Task: estimate the HSE12 result for the (110) surface of Co2P2O7 (C2/m) (5.0 Å film).
Answer: ionisation energy 8.3 eV

Q: What does DFT-PBEsol give for As2 La2 S1 Sc4 (Cm)?
A: The bulk elastic modulus is 61 GPa.

Task: estimate the r2SCAN+rVV10 result for a (010) slab of F4 Li1 Mn1 (P21/c) (4.6 Å slab).
Answer: surface energy γ 0.5 J m-2

Task: estimate the DFT-r2SCAN result for a slab model of the (111) surface of Fe1 Ga6 Y2 (thickness t ≈ 15 Å (ordered-cell indices), In substitution at the outermost Ga sites).
Answer: net magnetic moment μ 0.3 μB per atom

Task: estimate the DFT-HSE06 result for a neutral oxygen vacancy (site 3 of 5) in Ba1 Na1 O7 Sc1 Si2 (P21/m) (vs. pure elements, 24 atoms/cell).
Answer: defect formation enthalpy ΔHf 6.0 eV

Q: What does DFT-r2SCAN give for a neutral Ga vacancy (site 1 of 6) in Ga3AlN3As (Pm) (32-atom cell)?
A: The density of states within about 0.4 eV of the Fermi energy is 0.115 states/eV per atom.

Task: estimate the DFT-PBEsol result for a (110) slab of Bi2 O1 Sr3 (Cmcm) (7.5 Å slab).
Answer: surface energy γ 0.7 J m-2

Q: What does DFT-r2SCAN give for a neutral interstitial hydrogen atom in Au1 Co1 O2 (P63/mmc) (vs. pure elements, 32 atoms/cell)?
A: The defect formation enthalpy ΔHf is 1.1 eV.

Task: estimate the rev-vdW-DF2 result for the (010) surface of Na2PtS2 (Immm) (16.5 Å film).
Answer: calculated electronic band gap 0.0 eV

Task: estimate the DFT (LDA) result for the (11-20) surface of In2O3 (R-3) (11.1 Å film).
Answer: ionisation energy 7.0 eV
Experiment gives In2O3 (Ia-3) an ionisation energy of 8.15 eV.

Q: What does DFT-r2SCAN give for Al8 Mo2 Ta1 Ti1 (Imm2)?
A: The density of states within about 0.4 eV of the Fermi energy is 0.564 states/eV per atom.

Task: estimate the DFT-PBEsol result for the (001) surface of Ba8Ca (I4/mmm) (9.4 Å film).
Answer: surface energy γ 0.4 J m-2

Task: estimate the r2SCAN+rVV10 result for the (10-10) surface of Ni2AuCuSn4 (P-3m1) (10.5 Å film).
Answer: density of states within about 0.2 eV of the Fermi energy 0.528 states/eV per atom

Task: estimate the DFT-PBEsol result for a (010) slab of ordered In0.25Al0.75P (Cm) (5.9 Å slab).
Answer: electron affinity 4.5 eV

Q: What does r2SCAN+rVV10 give for P substituting for Sb in RbSbF3Br (P-1) (1 in 6)?
A: The calculated max. energy gap near EF is 4.117 eV and the calculated highest occupied to lowest unoccupied eigenvalue gap is 4.117 eV.

Task: estimate the WC result for CeNbO4 (I41/a).
Answer: net magnetic moment μ 0.2 μB per atom

Q: What does DFT-r2SCAN give for ordered Pt3Al0.25Ga0.75 (P-42m)?
A: The density of states within about 0.4 eV of the Fermi energy is 0.503 states/eV per atom and the mixing energy relative to Pt3Al and Pt3Ga in the I4/mcm structure is -0.217 meV per atom.

Task: estimate the HSE06+D3(BJ) result for Br1 Ca2 Cl1 F1 H1 (I212121).
Answer: bulk elastic modulus 41 GPa

Q: What does DFT-r2SCAN give for S3 Ti2 V1 (P6322)?
A: The formation enthalpy is -1.4 eV atom⁻¹.

Q: What does PET-OMat-S (machine-learned potential) give for a neutral silicon-on-carbon antisite defect in C1 Si6 Sn1 (P1) (vs. pure elements, 32 atoms/cell)?
A: The defect formation enthalpy ΔHf is -0.8 eV.

Q: What does DFT-HSE06 give for a neutral gallium vacancy (site 3 of 3) in Fe6 Ga6 Y1 (Immm) (vs. pure elements, 26 atoms/cell) (remark: doubtful: it includes the strain energy of another functional's geometry)?
A: The defect formation enthalpy ΔHf is 2.4 eV.

Q: What does DFT-PBEsol give for the (110) surface of AuO (P21/c) (7.8 Å film)?
A: The surface energy γ is 1.0 J m-2.

Q: What does r2SCAN+rVV10 give for Bi4 Sb2 Se4 Te5 (Cm)?
A: The CBM effective mass is 0.17 m₀.

Q: What does r2SCAN+D3(BJ) give for oxygen replacing chlorine (site 3 of 3) in At1 Cl3 (Cmc21) (1 of 24 replaced)?
A: The a is 6.701 Å, the lattice constant b is 10.16 Å, the c is 7.365 Å, the avg. dopant–NN distance is 1.904 Å and the volume change per atom is -0.068 %.